compound & symmetry & case & functional & remark & vacuum work function [eV] \\
\hline
ZrCuGa & F-43m & (110) surface, 6.3 Å film & DFT (LDA) & - & 4.23 \\
Ti2W2C3 & C2/m & (001) surface, 5.1 Å film & hybrid DFT (HSE06) & - & 4.29 \\
Ir-Ni compound Ir$_{3}$Ni$_{7}$ & C2/m & (110)-oriented surface, thickness t = 10.4 Å & r²SCAN+rVV10 & - & 5.01 \\
zirconium niobium nitride (ZrNbN) & P4/nmm & (100)-oriented surface, thickness t = 6.6 Å & r²SCAN+rVV10 & - & 3.29 \\
Mg-Nb-Pt compound MgNbPt$_{2}$ & P4/mmm & (110)-oriented surface, thickness t = 4.0 Å & hybrid DFT (HSE06) & - & 4.33 \\
Ti-Ru compound Ti$_{3}$Ru & Immm & (010)-oriented surface, thickness t = 4.4 Å & DFT (r2SCAN) & - & 4.23 \\
Co-Pt-Cu compound Co$_{2}$Pt$_{2}$Cu & Imm2 & (110)-oriented surface, thickness t = 4.3 Å & DFT-PBEsol & - & 5.34 \\
La-Y-Ag-Cu compound LaYAgCu & P4mm & (110)-oriented surface, thickness t = 5.0 Å & hybrid DFT (HSE06) & - & 2.94 \\
Y3Sb2Se & P-3m1 & (11-20) surface, 8.5 Å film & HISS+SOC & - & 3.45 \\
niobium rhodium sulfide (Nb$_{2}$RhS$_{6}$) & C2/m & 2D slab, 2 layers thick & r²SCAN+SOC & - & 6.12 \\
Ba-Mg-Ag-Ga compound BaMg$_{2}$Ag$_{2}$Ga$_{2}$ & R$\bar{3}$m & (10$\bar{1}$1)-oriented surface, thickness t = 11.6 Å & r²SCAN+SOC & - & 3.44 \\
LaNi2BiAs & P4/nmm & (100) surface, 6.6 Å film & DFT (LDA) & doubtful: the cells may differ in a second way, such as a distortion that only some of them made, so their differences needn't come from the stated change & 4.04 \\
Mg-Hf-Zr-Zn compound MgHfZrZn & P4mm & (110)-oriented surface, thickness t = 6.5 Å & DFT-PBEsol & - & 3.70 \\
Zr8Cu & I4/mmm & (100) surface, 18.9 Å film & hybrid DFT (HSE06) & - & 3.36 \\
(11$\bar{2}$0) Ti$_{4}$SnC$_{2}$P surface & P$\bar{6}$m2 & thickness t = 4.7 Å & hybrid DFT (HSE06) & - & 3.85 \\
ZrTi4 & I4/m & (110) surface, 13.9 Å film & hybrid DFT (HSE06) & - & 3.41 \\
scandium manganese germanide (ScMnGe) & I4/mmm & (001)-oriented surface, thickness t = 13.4 Å & DFT (LDA) & - & 3.59 \\
Ir8Cu & I4/mmm & (110) surface, 5.7 Å film & hybrid DFT (HSE06) & - & 5.47 \\
MgPd2Zn & P4/mmm & (110) surface, 4.2 Å film & DFT-PBEsol & - & 4.27 \\
Ti-Ni-Al compound TiNi$_{2}$Al$_{5}$ & - & (100) thin film, thickness ≈ 8 Å, indices referred to the ordered cell, Pt substituted for the outermost Al & OFR2 & - & 4.69 \\
Ti2InN & - & (11-20) film, about 9 Å thick (on the ordered crystal's own axes) & mTASK & - & 3.01 \\
NiTa2Se6 & - & sheet & MS0 & - & 5.19 \\
Ru-Rh-Pt-Al compound RuRhPtAl$_{3}$ & Amm2 & (010)-oriented surface, thickness t = 8.3 Å & HSEsol & - & 4.92 \\
indium telluride (In$_{3}$Te) & R$\bar{3}$m & (11$\bar{2}$0)-oriented surface, thickness t = 6.2 Å & HSE03+SOC & - & 3.93 \\